Computed values

[harmonic transition-state theory on optB88-vdW//rev-vdW-DF2] CHCCC* → CHC* + C2* on Ru(0001) (remark: the same calculation in rev-vdW-DF2 missed its lab check on barriers): 200 °C forward rate constant, log10(k/s⁻¹) = -1.0, 300 °C forward rate constant, log10(k/s⁻¹) = 1.4, 400 °C forward rate constant, log10(k/s⁻¹) = 3.1, common logarithm of the rate constant of the back reaction in s⁻¹ per site, at 300 °C and unit coverages = 0.1